According to transition-state theory with Eckart tunneling on PW6B95-D3(BJ)//ωB97X-D3(BJ) (ωB97X-V for some structures), the exchange reaction WF6(g) + Ga(CH3)3(g) → W(CH3)F5(g) + Ga(CH3)2F(g) (remark: not checked against measurements) has a log10 rate constant (cm3 molecule-1 s-1, 100 °C, high-P limit) of -22.0, a log10 rate constant (cm3 molecule-1 s-1, 200 °C, high-P limit) of -20.5, a log10 rate constant (cm3 molecule-1 s-1, 300 °C, high-P limit) of -19.5 and a log10 rate constant (cm3 molecule-1 s-1, 400 °C, high-P limit) of -18.7. At the transition-state theory with Eckart tunneling on PBE0-D3(BJ)//ωB97X-D3(BJ) level, the gas-phase ligand exchange CrO2Cl2 + Al(N(CH3)2)3 → CrO2(N(CH3)2)Cl + Al(N(CH3)2)2Cl (remark: not checked against measurements; part of the path wasn't followed, so the barrier may be higher; overstated, as the saddle lies below the reactants) shows a log10 rate constant (cm3 molecule-1 s-1, 100 °C, high-P limit) of -11.2, a log10 rate constant (cm3 molecule-1 s-1, 200 °C, high-P limit) of -12.1, a log10 rate constant (cm3 molecule-1 s-1, 300 °C, high-P limit) of -12.7 and a log10 rate constant (cm3 molecule-1 s-1, 400 °C, high-P limit) of -13.1. At the transition-state theory with Eckart tunneling on CCSD(T)//ωB97X-D3(BJ) level, the exchange reaction TaH(CH3)2Cl2(g) + BH3(g) → TaH2(CH3)Cl2(g) + BH2CH3(g) (remark: not checked against measurements; in ωB97M-V at 300 °C it's limited by collisions, so only an upper bound; overstated, as the saddle lies below the reactants; the pair may be trapped as a complex; its basis overbinds saddles with such heavy atoms, so the barrier is probably too low) shows a log10 rate constant (cm3 molecule-1 s-1, 100 °C, high-P limit) of -9.2, a log10 rate constant (cm3 molecule-1 s-1, 200 °C, high-P limit) of -9.2, a log10 rate constant (cm3 molecule-1 s-1, 300 °C, high-P limit) of -9.2 and a log10 rate constant (cm3 molecule-1 s-1, 400 °C, high-P limit) of -9.1. According to transition-state theory with Eckart tunneling on PBE0-D3(BJ)//ωB97X-D3(BJ), the gas-phase reaction SiClF(CH3)2 + HF → SiClF2CH3 + CH4 (remark: the same calculation in ωB97M-V missed its lab check on rates) has a log10 rate constant (cm3 molecule-1 s-1, 100 °C, high-P limit) of -32.5, a log10 rate constant (cm3 molecule-1 s-1, 200 °C, high-P limit) of -28.6, a log10 rate constant (cm3 molecule-1 s-1, 300 °C, high-P limit) of -25.9 and a log10 rate constant (cm3 molecule-1 s-1, 400 °C, high-P limit) of -24.0. According to transition-state theory with Eckart tunneling on CCSD(T)//ωB97X-D3(BJ), the gas-phase reaction TaBr3I2 + HI → TaBr2I3 + HBr (remark: the same calculation in ωB97M-V missed its lab check on rates; its basis overbinds saddles with such heavy atoms, so the barrier is probably too low) has a log10 rate constant (cm3 molecule-1 s-1, 100 °C, high-P limit) of -16.4, a log10 rate constant (cm3 molecule-1 s-1, 200 °C, high-P limit) of -15.9, a log10 rate constant (cm3 molecule-1 s-1, 300 °C, high-P limit) of -15.5 and a log10 rate constant (cm3 molecule-1 s-1, 400 °C, high-P limit) of -15.2. According to transition-state theory with Eckart tunneling on ωB97M-V//ωB97X-D3(BJ), the exchange reaction ReF6(g) + SiH2I2(g) → ReF5I(g) + SiH2FI(g) (remark: not checked against measurements; strong spin-orbit coupling is left out) has a log10 rate constant (cm3 molecule-1 s-1, 100 °C, high-P limit) of -29.8, a log10 rate constant (cm3 molecule-1 s-1, 200 °C, high-P limit) of -26.7, a log10 rate constant (cm3 molecule-1 s-1, 300 °C, high-P limit) of -24.7 and a log10 rate constant (cm3 molecule-1 s-1, 400 °C, high-P limit) of -23.3. At the transition-state theory with Eckart tunneling on CCSD(T)//ωB97X-D3(BJ) level, the exchange reaction SnH3Cl(g) + AlH3(g) → SnH4(g) + AlH2Cl(g) (remark: not checked against measurements; overstated, as the saddle lies below the reactants; its basis overbinds saddles with such heavy atoms, so the barrier is probably too low) shows a log10 rate constant (cm3 molecule-1 s-1, 100 °C, high-P limit) of -9.4, a log10 rate constant (cm3 molecule-1 s-1, 200 °C, high-P limit) of -9.4, a log10 rate constant (cm3 molecule-1 s-1, 300 °C, high-P limit) of -9.7 and a log10 rate constant (cm3 molecule-1 s-1, 400 °C, high-P limit) of -10.0. According to transition-state theory with Eckart tunneling on ωB97M-V//ωB97X-D3(BJ), the gas-phase oxygen transfer Rh(Me-amd)(CO)2 + N2O → RhO(Me-amd)(CO)2 + N2 (Me-amd: N,N'-dimethylacetamidinate) (remark: this method missed its lab check on rates; part of the path wasn't followed, so the barrier may be higher; a far lower saddle may exist) has a log10 rate constant (cm3 molecule-1 s-1, 100 °C, high-P limit) of -37.7, a log10 rate constant (cm3 molecule-1 s-1, 200 °C, high-P limit) of -32.5, a log10 rate constant (cm3 molecule-1 s-1, 300 °C, high-P limit) of -29.0 and a log10 rate constant (cm3 molecule-1 s-1, 400 °C, high-P limit) of -26.6. At the transition-state theory with Eckart tunneling on PBE0-D3(BJ)//ωB97X-D3(BJ) level, the gas-phase protolysis Ru(CH3)Cp(CO)2 + CH3CH2OH → Ru(CH3CH2O)Cp(CO)2 + CH4 (remark: the same calculation in ωB97M-V missed its lab check on rates; another path may be far faster) shows a log10 rate constant (cm3 molecule-1 s-1, 100 °C, high-P limit) of -42.2, a log10 rate constant (cm3 molecule-1 s-1, 200 °C, high-P limit) of -36.5, a log10 rate constant (cm3 molecule-1 s-1, 300 °C, high-P limit) of -32.7 and a log10 rate constant (cm3 molecule-1 s-1, 400 °C, high-P limit) of -30.0. According to transition-state theory with Eckart tunneling on r2SCAN-D4//ωB97X-D3(BJ), the gas-phase ligand exchange CpIr(COD) + HCOOH → Ir(HCOO)(COD) + CpH (cod: 1,5-cyclooctadiene) (remark: the same calculation in ωB97M-V missed its lab check on rates; part of the path wasn't followed, so the barrier may be higher) has a log10 rate constant (cm3 molecule-1 s-1, 100 °C, high-P limit) of -24.4, a log10 rate constant (cm3 molecule-1 s-1, 200 °C, high-P limit) of -22.4, a log10 rate constant (cm3 molecule-1 s-1, 300 °C, high-P limit) of -21.1 and a log10 rate constant (cm3 molecule-1 s-1, 400 °C, high-P limit) of -20.2. According to transition-state theory with Eckart tunneling on CCSD(T)//ωB97X-D3(BJ), the gas-phase reaction Nb(CH3)3Cl2 + CH3OH → Nb(CH3O)(CH3)2Cl2 + CH4 (remark: the same calculation in ωB97M-V missed its lab check on rates; its basis overbinds saddles with such heavy atoms, so the barrier is probably too low) has a log10 rate constant (cm3 molecule-1 s-1, 100 °C, high-P limit) of -18.7, a log10 rate constant (cm3 molecule-1 s-1, 200 °C, high-P limit) of -17.9, a log10 rate constant (cm3 molecule-1 s-1, 300 °C, high-P limit) of -17.3 and a log10 rate constant (cm3 molecule-1 s-1, 400 °C, high-P limit) of -16.9. According to transition-state theory with Eckart tunneling on ωB97M-V//ωB97X-D3(BJ) (ωB97X-V for some structures), the gas-phase ligand exchange WHBr4 + SiH4 → WH2Br3 + SiH3Br (remark: not checked against measurements; strong spin-orbit coupling is left out) has a log10 rate constant (cm3 molecule-1 s-1, 100 °C, high-P limit) of -20.2, a log10 rate constant (cm3 molecule-1 s-1, 200 °C, high-P limit) of -18.8, a log10 rate constant (cm3 molecule-1 s-1, 300 °C, high-P limit) of -17.8 and a log10 rate constant (cm3 molecule-1 s-1, 400 °C, high-P limit) of -17.1. According to transition-state theory with Eckart tunneling on ωB97M-V//ωB97X-D3(BJ), the gas-phase reaction BBr2I + HI → BBrI2 + HBr (remark: this method missed its lab check on rates) has a log10 rate constant (cm3 molecule-1 s-1, 100 °C, high-P limit) of -26.8, a log10 rate constant (cm3 molecule-1 s-1, 200 °C, high-P limit) of -24.0, a log10 rate constant (cm3 molecule-1 s-1, 300 °C, high-P limit) of -22.0 and a log10 rate constant (cm3 molecule-1 s-1, 400 °C, high-P limit) of -20.7. According to transition-state theory with Eckart tunneling on PW6B95-D3(BJ)//ωB97X-D3(BJ), the gas-phase reaction W(NH2)3Cl2 + NH3 → W(NH2)4Cl + HCl (remark: the same calculation in ωB97M-V missed its lab check on rates; strong spin-orbit coupling is left out) has a log10 rate constant (cm3 molecule-1 s-1, 100 °C, high-P limit) of -18.6, a log10 rate constant (cm3 molecule-1 s-1, 200 °C, high-P limit) of -17.5, a log10 rate constant (cm3 molecule-1 s-1, 300 °C, high-P limit) of -16.7 and a log10 rate constant (cm3 molecule-1 s-1, 400 °C, high-P limit) of -16.2. According to transition-state theory with Eckart tunneling on CCSD(T)//ωB97X-D3(BJ), the gas-phase protolysis HfI4 + HBr → HfBrI3 + HI (remark: the same calculation in ωB97M-V missed its lab check on rates; its basis overbinds saddles with such heavy atoms, so the barrier is probably too low) has a log10 rate constant (cm3 molecule-1 s-1, 100 °C, high-P limit) of -16.0, a log10 rate constant (cm3 molecule-1 s-1, 200 °C, high-P limit) of -15.2, a log10 rate constant (cm3 molecule-1 s-1, 300 °C, high-P limit) of -14.6 and a log10 rate constant (cm3 molecule-1 s-1, 400 °C, high-P limit) of -14.2.